Computed values

Formula  Space group  Theory  Result
tetragonal La<sub>2</sub>Mn<sub>3</sub>RhP<sub>4</sub>  P-4m2, tetragonal  r2SCAN  maximum ρλ over the transport axes 82.0 ×10⁻¹⁶ Ω m²; current spin polarization 35 %
trigonal BiPdSnO<sub>6</sub>  P-31c, trigonal  r2SCAN  CIE 1976 lightness 58; CIELAB a* -1; yellowness (b*) 8; CIELAB chroma C* 8
orthorhombic Rb<sub>2</sub>Zn<sub>5</sub>As<sub>4</sub>  Cmcm, orthorhombic  HSE06  calculated smallest valence-to-conduction band separation at the same k-point 1.34 eV; calculated E<sub>g</sub>^SOC 0.93 eV
tetragonal SrCa<sub>4</sub>Te<sub>5</sub>  I4/mmm, tetragonal  r²SCAN+rVV10  energy offset between the first and second valence bands 0.00 eV